DFT results

Formula  Symmetry  Case  Functional  Remark  Result  expt.
Cd3O2Cl2  P21/c  (001) surface, 14.9 Å film  EV93  -  IP 5.62 eV  -
monoclinic SnSrS₂  Cm  (010) surface plane, 11.7 Å thick film  DFT (LDA)  -  electron affinity χ 2.73 eV  -
monoclinic Co₈BC₃  C2/m  -  DFT-HSE06  -  calculated Eg 0.00 eV  -
triclinic PtTeSe₄  P1̄  freestanding sheet, number of layers: 1  rVV10  -  avg. NN distance rNN 2.627 Å; vertical height h between the lowest and highest atoms 3.225 Å; lattice parameter a 3.868 Å; cell length b 6.686 Å  -
TiVCSi  Pmm2  neutral V vacancy (12-fold site), 32-atom cell  DFT-HSE06  doubtful: the average over energy may be far from the value at the Fermi level itself, and can even change the other way  average DOS within approximately ±0.4 eV of the Fermi level 0.434 states/eV per atom  -
tetragonal ZnPt₆Sc  P4/mmm  -  DFT (LDA)  -  average DOS within approximately ±0.4 eV of the Fermi level 0.689 states/eV per atom  -
monoclinic Al₃In₄Sb₇  Cm  V_Sb⁰ (site 3 of 7), 42-site supercell, all Δμ = 0 relative to the elemental phases  DFT-HSE06  doubtful: it includes the strain energy of another functional's geometry  formation enthalpy 4.03 eV  -
tetragonal PdPtCoV  I4̄m2  (100) surface plane, 5.6 Å thick film  DFT-r2SCAN  doubtful  electron work function 4.53 eV  -
tetragonal Ir₈BaP₄  I4/m  (110) surface plane, 14.6 Å thick film  DFT (LDA)  doubtful: it includes the strain energy of another functional's geometry  specific surface energy 2.51 J/m^2  -
cubic zinc telluride (ZnTe)  F4̄3m  Re_Zn, site fraction 1/16  DFT-r2SCAN  -  energy of substitution 4.76 eV  -
rhombohedral BZO (BaZrO₃)  R3̄  -  r2SCAN+rVV10  doubtful: it includes the strain energy of another functional's geometry  heat of formation -3.58 eV atom⁻¹  BaZrO3 (Pm-3m): formation enthalpy -1779.4 kJ/mol
triclinic ordered Cd₀.₇₅Hg₀.₂₅S  P1  Bi_S (site 8 of 8), site fraction 1/16  DFT-HSE06  doubtful  total spin magnetic moment of the cell 1 μ_B; maximum site-projected spin moment 0.283 μ_B  -
Sc3Pd2Al3Si  P-62m  (10-10) surface, 18.4 Å film  DFT-PBEsol  -  electron work function 3.59 eV  -
cubic AlMo  Fd3̄m  (001) surface plane, 9.3 Å thick film  DFT-HSE06  -  electron work function 3.98 eV  -
tetragonal Cr₂V₃  I4/mmm  (001) surface plane, 21.8 Å thick film  DFT-HSE06  -  average DOS within approximately ±0.2 eV of the Fermi level 0.773 states/eV per atom  -
tetragonal BeMgSi₂P₄  I4̄  Sb_Si (site 2 of 2), site fraction 1/10  DFT-HSE06  doubtful: it includes the strain energy of another functional's geometry  energy of substitution 2.08 eV  -
orthorhombic Cr₅V  Cmmm  (010) surface plane, 6.0 Å thick film  DFT-r2SCAN  -  specific surface energy 3.67 J/m^2  -
Ti2SnN  P63/mmc  (11-20) surface, 4.7 Å film  DFT-HSE06  -  calculated Eg 0.00 eV  -
orthorhombic Cu₂GeSSe₂  Imm2  -  BLYP  doubtful: it includes the strain energy of another functional's geometry  heat of formation -0.22 eV atom⁻¹  -
InTi₂N MAX phase  -  Na_In, site fraction 1/8  r2SCAN+D3(BJ)  -  energy of substitution 1.73 eV  -
orthorhombic Zn₂Au₂Ti  Cmcm  (001) surface plane, 4.3 Å thick film  DFT-r2SCAN  -  electron work function 4.48 eV  -
monoclinic AgPdF₄  C2/c  S_F (2-fold site), site fraction 1/16  DFT-r2SCAN  -  average DOS within approximately ±0.4 eV of the Fermi level 0.392 states/eV per atom  -
CrPO5  -  sheet  DFT-PBEsol  -  IP 6.87 eV  -
monoclinic MoW₂ZrS₈  Cm  V_S⁰ (site 4 of 4), 24-site supercell, all Δμ = 0 relative to the elemental phases  rVV10  doubtful: it relaxed to a cell whose proportions differ from the given one's by over 8%  formation enthalpy 2.30 eV  -
RhPoBr  -  neutral Rh vacancy in a sheet, 36-atom cell  DFT-HSE06  -  IP 5.64 eV  -
phi-In₂Ag  -  W_Ag, site fraction 1/8  DFT-r2SCAN  -  average DOS within approximately ±0.4 eV of the Fermi level 0.477 states/eV per atom  -
tetragonal phosphonium bromide (PH₄Br)  P4/nmm  freestanding sheet, number of layers: 1  rev-vdW-DF2  -  IP 6.47 eV  -
HgZn4S2Te3  Cm  -  DFT-PBEsol  -  heat of formation -0.45 eV atom⁻¹  -
monoclinic HfPbTl₂Se₄  C2/c  -  optB88-vdW  -  calculated largest gap near EF 0.751 eV; calculated gap between the highest occupied and lowest unoccupied levels 0.751 eV  -
ScHCl  R-3m  W substituting for Sc, 1 in 8  rev-vdW-DF2  -  average DOS within approximately ±0.4 eV of the Fermi level 0.365 states/eV per atom  -
monoclinic Ga₄CoCa  P2₁/m  Ir_Co, site fraction 1/4  WC  -  average DOS within approximately ±0.4 eV of the Fermi level 0.499 states/eV per atom  -
La5Ag4  C2/m  -  DFT-r2SCAN  -  minimum distance between any two atoms 2.913 Å  -